Formula; Space group; Case; Theory; Calculated E_g [eV]
GeSiCSn; P3m1, No. 156; +3.6% uniaxial strain along [0001], other dimensions held; DFT (PBEsol); 0.00
Na₂La₂Zr₃O₁₀; I4/mmm, No. 139; at 2 GPa; r²SCAN+rVV10; 3.84
CaH2O2; P-3m1; +0.75% biaxial strain in the (0001) plane; PBE0; 6.69
BaPtBi; P6̄m2, No. 187; at 2 GPa; WC; 0.00